Formula	Space group	System	Theory	Result
Ge2Si	I-4m2	+2% biaxial strain in the (110) plane, other dimensions held	LDA	hole effective mass (harmonic mean over directions) 0.073 m_0; energy relative to the unstrained structure 9.627 meV atom⁻¹; average in-plane stress (tensile positive) 3.425 GPa
TaPtSe4	P2/m, #10	at 3 GPa	vdW-DF	mean atomic volume 23 A^3/atom
MgI2	P63mc	-	HSE06@PBE	calculated bandgap energy 4.3 eV
IrRhCu6	P-6m2	at 4 GPa	r2SCAN	density of states within about 0.2 eV of the Fermi energy 0.809 states/eV per atom
antiperovskite Ca3SnO	Pm-3m, #221	-	PBEsol	compression modulus 60 GPa
TiV3O8	C2/m	+0.75% shear strain between [100] and [010]	LDA	magnetic moment per atom 0.2 μB/atom
WMo3Te8	Imm2	-2.4% biaxial strain in the (001) plane	rev-vdW-DF2	longest center-to-vertex distance in the W coordination polyhedron 2.736 Å; ε_⊥ (normal to the (001) plane) 0.867 %
TiPt7Si5Ge3	Pm	+2.25% uniaxial strain along [100]	PBEsol	density of states within about 0.4 eV of the Fermi energy 0.417 states/eV per atom; energy relative to the unstrained structure 2.990 meV atom⁻¹; σ (uniaxial, tension positive) 2.799 GPa